Computed values

1. ilmenite-type ZnTiO3 (R-3), Co substituting for Zn, 1 in 8: HSE (remark: doubtful: it includes the strain energy of another functional's geometry) substitutional energy -0.26 eV
2. CaCoSi (P4/nmm, tetragonal), (100)-oriented surface, film thickness 9.7 Å: r²SCAN mean nearest-neighbour (NN) spacing 2.423 angstrom, z_max − z_min of the slab's atomic positions 8.354 angstrom, minimum nearest-neighbour distance 2.180 angstrom
3. Ga₂V₂O₇ (C2/m, monoclinic), (110)-oriented surface, film thickness 4.9 Å: HSE (remark: doubtful: the cells may be in different spin or electronic states, so their differences needn't come from the stated change) E_vac − E_VBM 6.07 eV
4. ordered Cd₀.₆Zn₀.₄Se₀.₄Te₀.₆ (R3m, rhombohedral), (112̄0)-oriented surface, film thickness 8.7 Å: HISS E_vac − E_VBM 6.20 eV
5. La₂Ni₂Ga (Cmmm, orthorhombic), (100)-oriented surface, film thickness 9.8 Å: HSEsol+SOC density of states N(E) averaged over approximately E_F ± 0.2 eV 0.583 states/eV per atom
6. Rh₈Pd (I4/mmm, tetragonal), neutral palladium antisite on the rhodium site (next to 2 Pd and 10 Rh), supercell size: 27 atoms: r²SCAN mean outward displacement of first-shell atoms from the defect site 0.019 angstrom, maximum host-atom displacement Δr_max 0.028 angstrom
7. CrRh (P4/mmm, tetragonal), (110)-oriented surface, film thickness 9.2 Å: r²SCAN density of states N(E) averaged over approximately E_F ± 0.2 eV 1.111 states/eV per atom, spin polarization near E_F 58.64 %, maximum atom-resolved spin moment 3.633 μB
8. Sc₆C₂Bi₃ (I4/mmm, tetragonal): LDA (remark: doubtful: it includes the strain energy of another functional's geometry) E_f -0.72 eV per atom
9. CuAg₃Cd₂Ge₂Se₄Te₄ (P1, triclinic): r²SCAN ΔE_mix vs. C2 Ag₂CdGeSe₂Te₂ and C2 Cu₂CdGeSe₂Te₂ 3.361 meV/atom
10. ordered In₀.₁₂₅Ga₀.₈₇₅P₀.₈₇₅As₀.₁₂₅ (Cm, monoclinic), neutral phosphorus antisite on the gallium site (site 3 of 4), 32-atom simulation cell, with respect to the elemental phases: LDA (remark: doubtful: it includes the strain energy of another functional's geometry) E_f 2.53 eV
11. MgAu₅Al (P4/mmm, tetragonal), silver substituting for gold (12-fold site), 1-in-20 replacement: AM05 (remark: doubtful: it includes the strain energy of another functional's geometry) substitutional energy 0.20 eV
12. Hf₂FePdSb₂ (I4̄2d, tetragonal): GGA-PBEsol c44 71.79 GPa, highest Gamma-point phonon wavenumber of the calculated cell 262.2 1/cm, ν (Hill average) 0.292, isotropic aggregate V_P 4.704 km s⁻¹, aggregate shear-wave velocity V_S 2.550 km s⁻¹, Debye temperature Θ_D from the average sound velocity 315.5 K